DFT-r2SCAN gives S diffusion along the Σ5 (001) twist GB in fcc Cu (remark: this method missed its lab check) an energy of the segregated solute minus that at its most stable site in bulk Cu of -0.70 eV.